r2SCAN predicts that a (0 1 1)-oriented surface of Ca2ZnGa (space group Pmc21, no. 26) (remark: on the second side of (011), with the saddle 0.11 eV below the gas) has a DFT-r2SCAN reaction barrier for NH3 dissociation starting from the free molecule and clean surface of 0.00 eV.

HSE06 gives CsCuZrSe3 (space group Cmcm) a theoretical minimum direct band gap of 1.01 eV and a theoretical band gap in the presence of spin-orbit coupling of 0.95 eV.

r2SCAN predicts that LaSc4As5 (space group I4/m, no. 87) has a magnetization M of 0.00 μB/atom.

r2SCAN+rVV10 predicts that KCuHfTeSe2 (space group Cmcm) has a mean atomic volume of 25.9 Å3/atom.

r2SCAN+rVV10 gives Cs2Rb3Na2Ag8V5O20 (space group I222, no. 23) (remark: or more) an electron effective mass in the heaviest direction of 50 m0 and a largest principal effective mass of holes of 50 m0.

HSE06 predicts that Cs4Ta3VN8 (space group P-4) has a theoretical bandgap of 2.40 eV.

r2SCAN predicts that a (0 1 0)-oriented surface of KGaAs2O7 (space group P-1, no. 2) has a surface energy per unit area of 0.47 J/m^2.

r2SCAN predicts that Ba5Ta6O18 (space group Pmmm, no. 47) has an E_surf for the lowest-energy termination of the most easily formed face of 0.45 J/m^2.

r2SCAN gives a (1 1 1)-oriented surface of CoAl6 (space group Cmcm, no. 63) (treated as non-magnetic) a surface energy per unit area of 0.96 J/m^2.

HSEsol gives Cu2CdGeTe4 (space group I-42m, no. 121) a theoretical bandgap of 0.73 eV.

HSEsol predicts that GdCu8Mg3Si4PTe3Se12 (space group Pm) has a theoretical bandgap of 1.81 eV.

r2SCAN+rVV10 predicts that Na4W5S20 (space group P1, no. 1) has a calculated density of 4.06 g/cm3 and an atomization energy per atom of 4.45 eV/atom.

HSE06 predicts that HgC8F15 (space group P-1, no. 2) has a theoretical band gap in the presence of spin-orbit coupling of 5.17 eV.

r2SCAN gives Zr10MnSb5 (space group I422) an area fraction of {001} facets in the Wulff shape of 4 %.

r2SCAN gives a (01-15)-oriented surface of Sr2Al2C2O (space group R-3m, no. 166) an ionization potential (IP) of 2.69 eV.

r2SCAN+rVV10 predicts that CsRbCu2TiSnO6 (space group P21/m, no. 11) has an enthalpy of formation of -1.84 eV/atom.